Simulation summary

- clean (110) surface of tungsten, O atom (bonded to C, and to W of the surface) of intact adsorbed Mo(CO)6, surface coverage 0.88 nm⁻²: RPBE ΔSCF on r²SCAN+rVV10 geometries (remark: its lab check passed, but had no case like this; at best metastable, as a reacted form is lower) BE(O 1s) relative to the Fermi edge with single-line experimental calibration 530.65 eV
- bare monoclinic HfO2(001), O atom (bonded to C, and to Hf of the surface) of intact adsorbed acetic acid, coverage 0.95 per nm²: HSE06 ΔSCF on r²SCAN+rVV10 geometries (remark: its lab check passed, but had no case like this; the surface is metastable, as it has a lower form; at best metastable, as a reacted form is lower; a bond of the surface opens) O 1s XPS peak position on a binding-energy scale zeroed at the adsorbate-free surface's vacuum level and calibrated with one measured line 537.24 eV, O 1s CLS relative to the substrate component 1.20 eV
- OH-terminated α-cristobalite SiO2(101) bearing 4.9 single Si–OH groups per square nanometer, O atom (bonded to W) of intact adsorbed WOF4, surface coverage 0.61 nm⁻²: PBEsol ΔSCF on r²SCAN+rVV10 geometries (remark: its lab check passed, but had no case like this) O 1s XPS peak position on a binding-energy scale zeroed at the adsorbate-free surface's vacuum level and calibrated with one measured line 538.20 eV, O 1s CLS relative to the substrate component 0.26 eV
- GaN(10-10) with one OH adsorbed at each top-layer Ga site and one H at each top-layer N site, surface O atom (bonded to H and Ga; accepting an H bond from N; level with the surface's top heavy atom; one of 6 alike): PBEsol ΔSCF on r²SCAN+rVV10 geometries (remark: its lab check passed, but had no case like this) binding energy E_b of the oxygen 1s level with respect to the vacuum level on a scale anchored to one measured peak 536.26 eV
- hydroxylated monoclinic ZrO2(-111), with 4.5 bridging OH per nm², O atom (in C2F3O2; bonded to C, and to Zr of the surface) of reacted CF3COOH (split into C2F3O2 (on Zr) and H (on O)), coverage 0.75 per nm²: HSE06 ΔSCF on r²SCAN+rVV10 geometries (remark: its lab check passed, but had no case like this; other products may be lower) O 1s XPS peak position on a binding-energy scale zeroed at the adsorbate-free surface's vacuum level and calibrated with one measured line 537.05 eV, O 1s CLS relative to the substrate component 2.42 eV
- bare alpha-Al2O3 (0001), surface O atom (bonded to 5 Al; 2.2 Å below the adsorbate-free surface's top heavy atom) beside the adsorbed product of the step Hf(NEtMe)4 → Hf(NEtMe)3* + NEtMe*, surface coverage 0.73 nm⁻²: HSE06 ΔSCF on r²SCAN+rVV10 geometries (remark: its lab check passed, but had no case like this; the product may have lower forms) O 1s XPS peak position on a binding-energy scale zeroed at the adsorbate-free surface's vacuum level and calibrated with one measured line 535.40 eV, O 1s CLS relative to the substrate component 0.16 eV
- Ir(111)-(2×2)-O (θ = 1/4, fcc sites), O atom (bonded to C and Al, and to Ir of the surface) of intact adsorbed AlMe2(OiPr), surface coverage 0.98 nm⁻²: RPBE ΔSCF on r²SCAN+rVV10 geometries (remark: its lab check passed, but had no case like this; at best metastable, as a reacted form is lower) BE(O 1s) relative to the Fermi edge with single-line experimental calibration 530.63 eV
- clean anatase-TiO2(101) slab, surface O atom (bonded to 2 Ti; level with the surface's top heavy atom; one of 6 alike): HSE06 ΔSCF on r²SCAN+rVV10 geometries binding energy E_b of the oxygen 1s level with respect to the vacuum level on a scale anchored to one measured peak 535.64 eV, O 1s CLS relative to the substrate component -0.01 eV
- TaN(001)/amorphous HfO2/TaN(001), O atom (bonded to 1 Ta at 2.03 Å and 2 Hf at 2.07 to 2.11 Å; 1.9 Å into the amorphous HfO2 from the electrode's outer plane) in a stack: r²SCAN ΔSCF (remark: atoms' shifts narrowly missed their lab check; one small model of the interface; the oxide's binding energies are probably too high) O 1s XPS peak position in binding energy (E_F = 0, calibrated to one measured peak) 531.08 eV
- Ru(0001) surface with a 1/4 ML p(2×2) oxygen adlayer in hcp hollow sites, O atom (bonded to H and S; donating an H bond to O) of intact adsorbed MeSO3H, surface coverage 0.99 nm⁻²: r²SCAN ΔSCF on r²SCAN+rVV10 geometries (remark: its lab check passed, but had no case like this; at best metastable, as a reacted form is lower) BE(O 1s) relative to the Fermi edge with single-line experimental calibration 533.08 eV
- clean hexagonal La2O3(0001), surface O atom (bonded to H and 3 La; donating an H bond to O; 0.4 Å above the adsorbate-free surface's top heavy atom) beside reacted MeOH (split into CH3O (on La) and H (on La and O)), surface coverage 0.83 nm⁻²: PBEsol ΔSCF on r²SCAN+rVV10 geometries (remark: its lab check passed, but had no case like this; other products may be lower; a little less sure, as it converged slowly) O 1s XPS peak position on a binding-energy scale zeroed at the adsorbate-free surface's vacuum level and calibrated with one measured line 535.36 eV
- NiAl(110) (clean surface), O atom (bonded to H and C, and to Al of the surface) of intact adsorbed MeOH, surface coverage 1.08 nm⁻²: PBEsol ΔSCF on r²SCAN+rVV10 geometries (remark: its lab check passed, but had no case like this) BE(O 1s) relative to the Fermi edge with single-line experimental calibration 533.89 eV
- clean (111) surface of copper, O atom (in C3H9GeO3; bonded to C and Ge, and to Cu of the surface; one of 2 alike) of reacted Ge(OMe)4 (split into C3H9GeO3 (on Cu) and CH3O (on Cu)), surface coverage 1.14 nm⁻²: PBEsol ΔSCF on r²SCAN+rVV10 geometries (remark: its lab check passed, but had no case like this; other products may be lower) BE(O 1s) relative to the Fermi edge with single-line experimental calibration 531.47 eV
- Si(100)-(2×1) with every dimer capped by one OH and one H, the OH groups aligned on one side of the row, O atom (in C5H8O2; bonded to H and C; accepting an H bond from O, donating an H bond to O) of reacted acetylacetone (enol) (inserted into a surface Si-Si bond), surface coverage 0.85 nm⁻²: PBEsol ΔSCF on r²SCAN+rVV10 geometries (remark: other products may be lower) O 1s XPS peak position on a binding-energy scale zeroed at the adsorbate-free surface's vacuum level and calibrated with one measured line 537.62 eV
- amorphous Si3N4 with 4.3 NH2 and 4.3 NH per nm², O atom (bonded to Ru; accepting 2 H bonds from N) of intact adsorbed RuO4, coverage 0.86 per nm²: r²SCAN ΔSCF on r²SCAN+rVV10 geometries (remark: its lab check passed, but had no case like this; one small patch, and a learned potential made the glass; the surface is metastable, as it has a lower form; a bond of the surface opens; less sure, as electrons probably drifted into a level that the hole pulls down) O 1s XPS peak position on a binding-energy scale zeroed at the adsorbate-free surface's vacuum level and calibrated with one measured line 534.56 eV
- TiN(100) (clean surface), O atom (bonded to C; 5.3 Å above the adsorbate-free surface's top heavy atom) of intact adsorbed Mo(CO)6, surface coverage 0.86 nm⁻²: RPBE ΔSCF on r²SCAN+rVV10 geometries (remark: its lab check passed, but had no case like this; a charge-transfer final state, so the main line may lie higher) BE(O 1s) relative to the Fermi edge with single-line experimental calibration 533.51 eV
- a-InGaZnO4 (6.9 OH/nm²), O atom (bonded to C) of intact adsorbed CO, surface coverage 0.86 nm⁻²: r²SCAN ΔSCF on r²SCAN+rVV10 geometries (remark: its lab check passed, but had no case like this; one small patch, and a learned potential made the glass; the surface is metastable, as it has a lower form; at best metastable, as a reacted form is lower; a bond of the surface opens) O 1s XPS peak position on a binding-energy scale zeroed at the adsorbate-free surface's vacuum level and calibrated with one measured line 536.29 eV, O 1s CLS relative to the substrate component 1.75 eV, initial-state component of the O 1s binding energy shift with respect to the substrate line 0.66 eV, O 1s core-level shift from the substrate line (final-state part only) 1.09 eV
- Mo(110), with half a layer of O in threefold hollows (2×1), surface O atom (bonded to 3 Mo, and to Zr of the adsorbate; 0.1 Å above the adsorbate-free surface's top heavy atom; one of 2 alike) beside intact adsorbed ZrCp(NMe2)3, coverage 0.89 per nm²: r²SCAN ΔSCF on r²SCAN+rVV10 geometries (remark: its lab check passed, but had no case like this; at best metastable, as a reacted form is lower) BE(O 1s) relative to the Fermi edge with single-line experimental calibration 530.62 eV
- gaseous (hexafluoroacetylacetonato)(vinyltrimethylsilane)copper (Cu(hfac)(vtms)), O atom (bonded to C and Cu; one of 2 alike), isolated-molecule calculation: PBEsol ΔSCF on r²SCAN+rVV10 geometries (remark: its lab check passed, but lacked some of these elements) binding energy E_b of the oxygen 1s level with respect to the vacuum level on a scale anchored to one measured peak 538.22 eV, O 1s CLS relative to O coordinated to 2 H in an isolated H2O molecule -1.68 eV
- RuAl(110) (clean surface), O atom (bonded to 2 Al and 2 Ru of the surface) of reacted NO (split into N (on Al and Ru) and O (on Al and Ru)), surface coverage 1.00 nm⁻²: RPBE ΔSCF on r²SCAN+rVV10 geometries (remark: its lab check passed, but had no case like this; other products may be lower) BE(O 1s) relative to the Fermi edge with single-line experimental calibration 529.61 eV
- AlN(10-10) (clean surface), O atom (bonded to Mo) of intact adsorbed MoO2Cl2, surface coverage 1.08 nm⁻²: r²SCAN ΔSCF on r²SCAN+rVV10 geometries (remark: its lab check passed, but had no case like this; partly dissociated, with a bond stretched by over 18%; at best metastable, as a reacted form is lower; less sure, as electrons probably drifted into a level that the hole pulls down) O 1s XPS peak position on a binding-energy scale zeroed at the adsorbate-free surface's vacuum level and calibrated with one measured line 536.25 eV
- clean (111) surface of rhodium, O atom (bonded to H and O) of intact adsorbed H2O2, surface coverage 1.01 nm⁻²: r²SCAN ΔSCF on r²SCAN+rVV10 geometries (remark: at best metastable, as a reacted form is lower) BE(O 1s) relative to the Fermi edge with single-line experimental calibration 531.74 eV
- hydroxylated wurtzite ZnO(0001) surface with 5.6 OH per nm² in bridge sites, surface O atom (bonded to H and Zn, and to Sn of the adsorbate; donating an H bond to O; 0.5 Å above the adsorbate-free surface's top heavy atom) beside the adsorbed product of the step O-H* + Sn(NMe2)4 → O-Sn(NMe2)3* + HNMe2, surface coverage 0.92 nm⁻²: PBEsol ΔSCF on r²SCAN+rVV10 geometries (remark: its lab check passed, but had no case like this; the slab has an unscreened polarization field; the slab's own field lowers the top's lines by roughly 0.2 eV against the substrate's; the product may have lower forms) O 1s XPS peak position on a binding-energy scale zeroed at the adsorbate-free surface's vacuum level and calibrated with one measured line 534.54 eV, O 1s CLS relative to the substrate component 1.01 eV
- TiN(001)/monoclinic HfO2(010)/TiN(001) capacitor with excess oxygen (7.5 atoms/nm²), O atom (bonded to 3 Hf at 2.04 to 2.11 Å; 2.5 Å from the defect's centre; 4.0 Å into the monoclinic HfO2(010) from the electrode's outer plane) at F on O's site (1.6 Å into the monoclinic HfO2(010) from the electrode's outer plane) in a stack: LAK ΔSCF on r²SCAN geometries (remark: atoms' shifts narrowly missed their lab check; one small model of the interface; the oxide's binding energies are probably too high) O 1s XPS peak position in binding energy (E_F = 0, calibrated to one measured peak) 530.73 eV
- clean bixbyite Y2O3(111) surface, surface O atom (bonded to 3 Y, and to Mo of the adsorbate; 0.1 Å below the adsorbate-free surface's top heavy atom; one of 2 alike) beside reacted MoO2Cl2 (split into ClMoO2 (on O and Y) and Cl (on Y)), surface coverage 0.52 nm⁻²: PBEsol ΔSCF on r²SCAN+rVV10 geometries (remark: its lab check passed, but had no case like this; other products may be lower) O 1s XPS peak position on a binding-energy scale zeroed at the adsorbate-free surface's vacuum level and calibrated with one measured line 534.72 eV, O 1s CLS relative to the substrate component 0.68 eV
- metal-insulator-metal structure with Mo(110) electrodes and an amorphous Al2O3 dielectric, O atom (bonded to 3 Al at 1.75 to 1.85 Å; 3.2 Å into the amorphous Al2O3 from the electrode's outer plane) in a stack: PBEsol ΔSCF on r²SCAN geometries (remark: atoms' shifts narrowly missed their lab check; one small model of the interface; the stack has a lower, rebuilt form; the oxide's binding energies are probably too high) O 1s XPS peak position in binding energy (E_F = 0, calibrated to one measured peak) 531.35 eV
- clean NiSi(010) slab (Miller indices referred to the Pnma cell with b shortest), O atom (bonded to C, and to Si of the surface; O-C 1.26 Å, O-surface Si 1.81 Å) of intact adsorbed Mo(CO)6, surface coverage 0.89 nm⁻²: RPBE ΔSCF on r²SCAN+rVV10 geometries (remark: its lab check passed, but had no case like this; the thin slab distorts; the surface is metastable, as it has a lower form; at best metastable, as a reacted form is lower; a bond of the surface opens) BE(O 1s) relative to the Fermi edge with single-line experimental calibration 532.41 eV